At the ωB97M(2)//PBE0-D3(BJ) level, the gas-phase reaction Pt(MeCp)Me3 + H2 → PtHMe3 + MeCpH (remark: not checked against measurements; a species has a lower, rearranged form) shows a reaction enthalpy change, ΔH_rxn (298 K) of 194.9 kJ mol⁻¹.
According to PBE0-D3(BJ), the gas-phase reaction Al(iBu)3 + HF → Al(iBu)2F + isobutane (remark: not checked against measurements; the reactants first form a complex; the barrier from the reactants' complex may be much higher) has a ΔH‡ (298 K), one step, relative to separated reactants of -28.9 kJ mol⁻¹ and an entropy of activation at 298 K and 1 bar (elementary step, from separated reactants) of -137 J/(mol K).
According to ωB97M(2)//PBE0-D3(BJ), the gas-phase reaction GaCl3(NCMe) → GaCl3 + MeCN (NCMe: acetonitrile) (remark: this method missed its lab check) has a ΔH_diss(298 K) of the bond of 86.8 kJ mol⁻¹.
At the LAK on r2SCAN geometries level, an In atom (bonded to 6 O; 3.59 Å from the defect) at an O vacancy holding two H (charge +2; as one H on metal and a hydroxyl; the missing O was bonded to 2 In and 2 Zn; nearest metals Zn at 2.0 Å, In at 2.1 Å, In at 2.6 Å, Zn at 3.0 Å and Zn at 3.0 Å) in amorphous ternary oxide containing indium and zinc in a mole ratio of 1 to 2 (remark: such values missed their lab check, which had only other elements; a learned potential made the glass) shows a ¹¹⁵In quadrupolar coupling constant C_Q of 116 MHz.
According to r2SCAN+rVV10, the reaction Si-H* + AlMe3 → Si-AlMe2* + CH4 (ligand exchange on a hydrogen-ended surface) on Si(100)-(2×1), with one H on each dimer atom (1.18 nm² cell) (remark: not checked against measurements) has an adsorption energy before reaction (negative if bound) of -0.49 eV, an overall reaction energy, from separated reactants to separated products of -0.70 eV, an energy of reaction from isolated reactants to adsorbed products, before any product desorbs of -0.90 eV and an E_des (product) of 0.20 eV.
At the r²SCAN level, an In atom (bonded to 5 O; 2.68 Å from the defect) at interstitial H (charge +1; as a hydroxyl; nearest metals Zn at 2.4 Å, Zn at 2.4 Å, In at 2.7 Å, In at 2.7 Å and In at 2.7 Å) in a-InGaZnO4 (low density, 5.24 g/cc) (remark: not checked against measurements; a learned potential made the glass; without the cell's charged background, about 0.2 eV higher per unit of positive charge; with the core hole its sign may differ) shows an initial-state contribution to the In 1s binding energy shift from the average over In atoms in the defect-free film of -0.35 eV and an initial-state indium 1s core-electron binding energy minus that of the same atom without the defect of -0.01 eV.
According to rev-vdW-DF2 with spin-orbit coupling, a 3-layer stack of BN in Ab Bc Ab stacking (sites lettered from the bottom, anions in capitals, doped by two symmetric gates, carriers at 300 K, atoms held fixed, steps are vacuum above minus below, each extrapolated to the plane midway between the outermost atoms) (remark: the same calculation in r2SCAN+rVV10 missed its lab check) has a step in electrostatic potential with 3×10¹³ free holes per cm² of 0.0 mV, a step in electrostatic potential with 1×10¹³ free holes per cm² of 0.0 mV, a step in electrostatic potential with 0.3×10¹³ free holes per cm² of 0.0 mV and an electrostatic potential difference across the undoped stack of 0.0 mV.
At the RPBE//rev-vdW-DF2 level, the dissociation of adsorbed SiCl2I into adsorbed SiCl2 and adsorbed I on the Ru/Si-terminated (110) surface of CsCl-type RuSi (remark: not checked against measurements) shows a reaction energy for separately adsorbed reactants and products of -0.13 eV.